{"compound": "HfOF2 (amorphous)", "system": "top Hf atom (originally bonded to 6 F) carrying 1 HCOO (the surface has 1 F fewer), A = 1.39 nm² per surface cell", "method": "r2SCAN+rVV10", "remark": "one site of one small amorphous model", "Bader charge of the Hf atom [e]": 2.89, "total Bader charge of the ligands [e]": -0.71, "outward displacement of the Hf atom [Å]": 0.07, "length of the Hf atom's shortest bond to the surface [Å]": 1.98, "number of the Hf atom's remaining bonds to the surface": 4}